First-principles data

| Formula | Symmetry | Case | Theory | Remark | Result |
|---|---|---|---|---|---|
| CaMnF6 | C2/m, #12 | - | PET-OMat-S (machine-learned potential) | without LO-TO splitting | top zone-centre optical mode 598 cm^-1 |
| MoSi2 | - | (001) film, about 8 Å thick, with Ge for the outermost Si | PBEsol | - | electron work function 4.5 eV |
| Ba2ZnO3 | C2/c | - | MACE-MPA-0+D3(BJ) (machine-learned potential) | - | formation energy per atom -2.4 eV per atom |
| VMoMn4 | F-43m, #216 | - | WC | - | DOS near EF (about ±0.4 eV) 1.430 states/eV per atom |
| SnGe5Si2 | Amm2 | neutral Ge vacancy (site 2 of 4), 32-atom cell | r2SCAN | - | mean outward NN displacement Δr around the defect 0.048 angstrom; displacement d_max of the most displaced host atom 0.334 angstrom |
| rock-salt HfN | Fm-3m | Cl substituting for N, 1 in 27 | r2SCAN | doubtful | substitutional energy 5.4 eV |
| Rb2K2OBr2 | I4/mmm, #139 | - | r2SCAN+D4 | doubtful | hole eff. mass (directional harmonic avg.) 1.637 m₀ |
| FeCoNiB3 | Cm, #8 | copper at the nickel position (site 2 of 2), sublattice concentration 1/6 | PET-OMat-S (machine-learned potential) | - | substitutional energy 1.2 eV |
| Ta4CN3 | P-6m2 | - | HSE06 | - | computed band gap Eg 0.0 eV |
| Ti5C4O(001) surface | Immm, #71 | d_slab = 15.2 Å | BEEF-vdW | - | DOS near EF (about ±0.2 eV) 0.283 states/eV per atom |
| Ag2In3Bi | Fmm2 | - | HSE12s | - | DOS near EF (about ±0.4 eV) 0.368 states/eV per atom |
| Sr2LuBiO6(010) surface | P2_1/c, #14 | d_slab = 11.9 Å | MACE-MPA-0 (machine-learned potential) | - | specific surface energy 1.0 J/m² |
| ZrRh3B | Pm-3m | Ti substituting for Zr, 25% Ti | r2SCAN | - | lattice parameter along the a axis 4.094 angstrom; average distance from the dopant site to its 12 nearest neighbors 2.860 angstrom; ΔV/V (per-atom volumes) -1.196 % |
| wolframite-type ScTaO4 | P2/c, #13 | - | CAM-B3LYP | - | energy at which optical absorption first reaches 10 per micrometre 9.130 eV; reflectance at 589 nm 9.515 %; optical constant n at 589 nm 1.892; optical extinction coefficient at a wavelength of 589 nm 0.000; optical constant n at 193 nm 2.098; optical extinction coefficient at a wavelength of 193 nm 0.000 |
| Ta2WMn(110) surface | P4/mmm, #123 | d_slab = 11.0 Å | vdW-DF-cx | doubtful: it includes the strain energy of another functional's geometry | specific surface energy 3.3 J/m² |
| SbTeSe | P-1, #2 | - | SOGGA | doubtful: the k-mesh, or the interpolation on it, may be too coarse | compression modulus 33 GPa |
| PtSbAs | P2_13, #198 | - | TPSS | - | reflectance at 589 nm 56.68 %; optical constant n at 589 nm 5.389; optical extinction coefficient at a wavelength of 589 nm 2.991; optical constant n at 193 nm 1.429; optical extinction coefficient at a wavelength of 193 nm 2.409 |
| PtIn2 | Fm-3m | Ta substituting for Pt, 1 in 8 | TPSS | doubtful: it includes the strain energy of another functional's geometry | substitutional energy 3.9 eV |
| CaLaAsSe | R3m, #160 | - | SevenNet-l3i5 (machine-learned potential) | - | shear modulus (VRH average) 25.90 GPa; polycrystalline Young's modulus (Hill) 66.32 GPa; elastic stiffness coefficient c11 86.69 GPa; elastic stiffness coefficient c12 33.17 GPa; elastic stiffness coefficient c13 35.72 GPa; elastic stiffness coefficient c33 71.27 GPa |
| In3NAsSb(010) surface | Cm, #8 | d_slab = 8.2 Å | HSE06 | doubtful: it includes the strain energy of another functional's geometry | specific surface energy 0.4 J/m² |
| GeClBr | Pmn2_1, #31 | antimony at the germanium position, sublattice concentration 1/8 | r2SCAN+rVV10 | - | total spin moment per cell 0.999 Bohr magnetons; largest single-site spin moment (m_max) 0.286 Bohr magnetons |
| TaSe2 | R-3m | sheet, 2 layers | HSEsol | - | DOS near EF (about ±0.2 eV) 0.473 states/eV per atom |
| KScSe2(11-20) surface | R3m, #160 | d_slab = 13.8 Å | PBEsol | - | electron affinity χ 3.0 eV |
| ordered In0.4Al0.6Sb(100) surface | Imm2, #44 | d_slab = 8.9 Å | PET-MAD-S 1.6 (machine-learned potential) | - | specific surface energy 0.6 J/m² |